Q: What does r2SCAN give for Sb-121 Moessbauer spectrometry of orthorhombic Ga₂Ba₆Sb (Immm)?
A: The site-averaged isomer shift δ_IS (rel. to InSb) is 0.71 mm/s.